We ran LAK on r2SCAN geometries on an O atom (bonded to 3 In; 3.06 Å from the defect) at an O vacancy holding one H (charge +1; as H on metal; the missing O was bonded to 2 In and 1 Zn; nearest metals In at 1.9 Å, In at 2.0 Å, In at 3.2 Å, Zn at 3.4 Å and In at 3.4 Å) in amorphous InGaZnO4 of low density (5.53 g/cm³) (remark: such values missed their lab check; a learned potential made the glass; includes a lasting rearrangement of the glass) and found that its ¹⁷O C_Q is 4.22 MHz.